Computed values

Formula & Symmetry & Theory & Result \\
\hline
LaPd4Cu2Al & R-3m & r2SCAN meta-GGA & N_5d(E$_F$) of La in states/(eV·La atom) 0.85; N_4f(E$_F$) of La in states/(eV·La atom) 0.085; N_4d(E$_F$) of Pd in states/(eV·Pd atom) 0.18; N_3d(E$_F$) of Cu in states/(eV·Cu atom) 0.12; N_3p(E$_F$) of Al in states/(eV·Al atom) 0.42 \\
tetragonal Sr$_3$LaIn$_4$ & P4/mmm & r2SCAN meta-GGA & K$_0$ 35 GPa \\
CsAgCrCl6 & C2 & r2SCAN+U+rVV10 & shortest Cr–Cl distance 2.31 Å; shortest Ag–Cl distance 2.48 Å; shortest Cs–Cl distance 3.41 Å \\
orthorhombic Y$_2$Au$_3$In$_5$ & Cmc2$_1$ & r2SCAN meta-GGA & mean Bader charge on yttrium atoms 1.69 e; mean Bader charge on gold atoms -1.44 e; mean Bader charge on indium atoms 0.19 e \\
tetragonal Sr$_2$Ir$_4$InSn$_3$ & P$\bar{4}$m2 & r2SCAN meta-GGA & total DOS at the Fermi energy calculated with SOC 0.46 per eV per atom \\
monoclinic Cs$_2$SrV$_3$F$_{12}$ & C2/m & r2SCAN+U & N$_V$ (300 K) 4.7e+20 per cm³; VB1–VB2 splitting in the spin channel of the VBM 0.07 eV \\
orthorhombic SrMg$_{14}$NiO$_{16}$ & Pmmm & r2SCAN+U shifted to the HSE06 gap & energy at which direct absorption first reaches 1 per micrometre 5.01 eV; calculated E$_{onset}$ − E$_g$ 0.27 eV; energy at which direct absorption first reaches 10 per micrometre 5.51 eV; direct-transition absorption coefficient α(589 nm) 0.00 per μm; theoretical maximum power conversion efficiency of a 0.5 μm thick solar cell from direct absorption 0.0 % \\
tetragonal Li$_2$SrSnSe$_4$ & I$\bar{4}$2m & r2SCAN+rVV10 & shortest Sn–Se distance 2.52 Å; shortest Li–Se distance 2.59 Å; shortest Sr–Se distance 3.23 Å \\